DFT results

| Formula | Case | Functional | Remark | Result |
|---|---|---|---|---|
| breakdown of Ru(CO)₂* into Ru(CO)* and CO* on an Ru(0001) surface carrying a preadsorbed N layer of 3.9 atoms per nm² | supercell area of 1.02 nm² | harmonic transition-state theory on rev-vdW-DF2 | this method missed its lab check on clean surfaces' barriers; the barrier may be too high, as the path starts above the reactants' lowest state; the search may have missed a lower arrangement of the layer | log10(kf/s⁻¹) at 200 °C 6.5; log10(kf/s⁻¹) at 300 °C 7.5; log10(kf/s⁻¹) at 400 °C 8.2; lg(k_rev/s⁻¹) at 300 °C, site-normalised, unit coverages 9.1 |
| *CH₂CNCH + *O → *CH₂CNC + *OH on Ir(111) | - | harmonic transition-state theory on optB88-vdW//rev-vdW-DF2 | the same calculation in rev-vdW-DF2 missed its lab check on barriers | log10 of the forward rate constant in site⁻¹ s⁻¹ at 200 °C and unit coverages -2.3; log10 of the forward rate constant in site⁻¹ s⁻¹ at 300 °C and unit coverages 0.4; log10 of the forward rate constant in site⁻¹ s⁻¹ at 400 °C and unit coverages 2.3; lg(k_rev/s⁻¹) at 300 °C, site-normalised, unit coverages 5.0 |
| surface step BH₂OC(CH₃)(CHC(CH₃)(O))* → BHOC(CH₃)(CHC(CH₃)(O))* + H* on the Mo(111) surface | - | harmonic transition-state theory on optB88-vdW//rev-vdW-DF2 | the same calculation in rev-vdW-DF2 missed its lab check on barriers | log10(kf/s⁻¹) at 200 °C 12.7; log10(kf/s⁻¹) at 300 °C 12.8; log10(kf/s⁻¹) at 400 °C 12.8; lg(k_rev/s⁻¹) at 300 °C, site-normalised, unit coverages 8.5; reactive sticking coefficient at 300 °C (log10) 0.0 |
| reaction Rh(C2H4)2(acac)* + O* → Rh(C2H4)2* + CH3C(O)2CHC(CH3)O* on Rh(211) | acac: acetylacetonate | harmonic transition-state theory on rev-vdW-DF2 | this method missed its lab check on barriers; only an estimate, as no saddle converged | log10 of the forward rate constant in site⁻¹ s⁻¹ at 200 °C and unit coverages 8.2; log10 of the forward rate constant in site⁻¹ s⁻¹ at 300 °C and unit coverages 9.1; log10 of the forward rate constant in site⁻¹ s⁻¹ at 400 °C and unit coverages 9.8 |